Simulation summary

[DFT-HSE06] Fe₂Ir in C2/m (remark: doubtful: it includes the strain energy of another functional's geometry): ΔE_f = -0.20 eV/atom
[DFT-r2SCAN] Eu₂Co₃RuSi₄ in C222: ΔE_f = -0.65 eV/atom
[MACE-MPA-0 (machine-learned potential)] AlB2-type terbium diboride: ΔE_f = -0.55 eV/atom
[r2SCAN+D3(BJ)-ATM+SOC] Y₂Ag₂Mg₂Ga in Cm: ΔE_f = -0.32 eV/atom
[DFT-PBEsol] Ba2MgBi2 in Cmc21: ΔE_f = -0.85 eV/atom
[MACE-MPA-0+D3(BJ) (machine-learned potential)] Ca₂PtO₄ in Pbam: ΔE_f = -2.24 eV/atom
[r2SCAN+D3(BJ)-ATM] ZrS₂I₂ in C2/m, sheet, 1-layer slab: ΔE_f = -1.26 eV/atom
[r2SCAN+D4] CsAuZnSe₂ in Cmme: ΔE_f = -0.87 eV/atom